DFT results

At the r²SCAN+rVV10 level, Al2CuNaTe4 (space group C2) shows a volume per atom of 29.9 Å3/atom.
At the DFT (r2SCAN) level, ScSe2Te2Y (space group P21) shows a ρ of 5.39 g/cm^3, an energy relative to competing phases of 85 meV atom⁻¹ and a crystal binding energy relative to isolated atoms of 4.47 eV per atom.
At the DFT (r2SCAN) level, a Hf2Mo3Si(11-20) slab (space group P63/mmc) shows a surface energy of 2.47 J/m^2.
At the r²SCAN+rVV10 level, AlNNd2O5Ti (space group P21/m) shows a modulus of rigidity (G) of 123 GPa and a Young's modulus of 309 GPa.
At the RPBE against the same mixture level, LiGa2 (space group P63/mmc) (compare: mixture) shows an E_RPBE(compound) − E_RPBE(competing-phase mixture) of 0.0 meV atom⁻¹.
At the Eliashberg theory (on r²SCAN's linear response, with PBEsol's spin-orbit correction) level, Sn2Te3 (space group R-3m) shows a ξ0 (clean limit, r2SCAN + any SOC correction) of 130 nm, a product λ⟨ω²⟩ of EPC constant and mean square phonon frequency in r2SCAN, with any SOC correction of 59 meV² and an Allen-Dynes logarithmic average frequency ωln (r2SCAN, any SOC correction included) of 6.4 meV.
According to AMSET without the carriers' screening of phonons (r²SCAN's bands fitted to HSE06's, with spin-orbit coupling), BiNaSe2 (space group Fd-3m) (temperature: 600, bands: hse06, carriers: electrons, doping: 19) has an AMSET thermopower at n = 10¹⁹ cm⁻³ and T = 600 K of -416 μV/K, an AMSET power factor at 600 K and optimal electron doping of 9.3 μW/(cm K²), an AMSET power factor at 600 K and optimal electron doping along the most favourable axis of 9.3 μW/(cm K²), a ratio of the maximum n-type power factor along the best axis to the worst-axis power factor at the same carrier concentration (AMSET, 600 K) of 1.0 and a peak n-type ZT at 600 K with an assumed lattice thermal conductivity of 0.41.
At the DFT (r2SCAN) level, Al3Hf (space group I4/mmm) shows a ρ of 6.40 g/cm^3, an energy relative to competing phases of 9 meV atom⁻¹, a crystal binding energy relative to isolated atoms of 4.71 eV per atom and a total density of states (TDOS) at EF of 0.26 per eV per atom.